Simulation summary

With r²SCAN, we obtain for Na2Te2Zn (space group Ibam, #72) an E_f of -0.90 eV/atom.
With HSE, we obtain for NaSe2Tb (space group I41/amd, #141) (remark: 4f levels left out) a calculated direct band gap of 2.42 eV.
With r²SCAN, we obtain for GeP (space group P63/mmc) an E_f of -0.02 eV/atom. In the lab, GeP (C2/m) shows a formation enthalpy of -21 kJ/mol (298.15 K).
Calculations on α-ThSi2-type LaSi2 (space group I41/amd) with r²SCAN yield an average volume per atom of 21.9 Å3/atom.
With r²SCAN, we obtain for a dilute solid solution of germanium in PtRh2 (space group Pnma, #62) a Rh-site substitutional solution enthalpy of Ge of -0.75 eV, an enthalpy of solution of Ge substituting for Rh at the solubility limit of 0.71 eV, a ΔV per Ge-for-Rh substitution of 0.6 Å3 and an Eb(Ge_Rh–vacancy) of 0.23 eV.
Calculations on a (100)-oriented sulvanite-type copper tantalum selenide surface (space group P-43m, #215) with r²SCAN (remark: may be polar) yield a γ_surf of 0.64 J m⁻².
Calculations on a (001)-oriented BSbSi2 surface (space group I-42d, #122) with r²SCAN yield a γ_surf of 1.19 J m⁻².
Calculations on C3TaTi5 (space group C2/m, #12) with r²SCAN (remark: with spin-orbit coupling) yield an E_hull (compound itself excluded from the hull) of 31 meV per atom.
Calculations on AsSc6Se5 (space group C2/m, #12) with r²SCAN yield an average volume per atom of 20.5 Å3/atom.
With r²SCAN, we obtain for Ba2Zr3ReF20 (space group P1) an average volume per atom of 15.4 Å3/atom.
With r²SCAN+rVV10, we obtain for Au8Br8Cs8I15Ni (space group P1, #1) an average volume per atom of 38.1 Å3/atom.
With r²SCAN, we obtain for a neutral Te vacancy in Tl2Cu2GeTe4 (space group Fmm2) (Te-rich) a ΔEf of 1.04 eV.
With r²SCAN+rVV10, we obtain for a (0001)-oriented Ag2CaTe2 surface (space group P-3m1, #164) a γ_surf of 0.51 J m⁻².
Calculations on Se4Zr5 (space group I4/m, #87) with r²SCAN yield a magnetization M of 0.00 Bohr magnetons per atom.
With r²SCAN, from the Fermi surface, we obtain for Ni13Zn3 (space group Amm2, #38) a ⟨ωp⟩ of 4.86 eV.
With r²SCAN, we obtain for Ca3Cs4F10 (space group I4/mmm, #139) a magnetization M of 0.00 Bohr magnetons per atom.
With r²SCAN, we obtain for a (001)-oriented CaGa4Ir4La surface (space group P4/mmm, #123) a γ_surf of 0.97 J m⁻².
Calculations on Ti4NbSiSb2 (space group I4/mcm) with r²SCAN yield a shear modulus of elasticity of 72 GPa and an E of 183 GPa.
Calculations on Zn3V2O8 (zinc orthovanadate) (space group Cmce, #64) with r²SCAN (on a learned potential's structures, which DFT didn't relax again where its forces were small, with any size correction from that potential's own relaxations) yield a migration energy Em of Cu_i along the easiest route of 0.733 eV.
With optB86b-vdW, we obtain for Al16As15BS48 (space group Cm, #8) a theoretical density of 2.99 g/cc and an E_hull (compound itself excluded from the hull) of 49 meV per atom.
Calculations on a (10-11)-oriented B2Fe7Sc3 surface (space group R-3m, #166) with r²SCAN yield a WF of 3.37 eV.
Calculations on the (301) surface of Pd8Ge (space group I4/mmm) with RPBE yield a γ_surf of 0.99 J m⁻².
With r²SCAN, we obtain for C2CaO6Zn (space group R-3, #148) an elongation of the crystal's equilibrium form of 1, a flatness of the minimum-surface-energy crystal shape of 1.36, a percentage area of the main crystallographic form in the equilibrium habit of 82 %, an area-weighted mean surface energy from the Wulff construction of 0.53 J m⁻², an energy of formation of a 5 nm nanocrystal of -1.954 eV/atom and a sphericity Ψ of the equilibrium particle shape of 0.858.
Calculations on a (101)-oriented Hf2N2Ti surface (space group C2/m, #12) with r²SCAN yield a WF of 2.62 eV.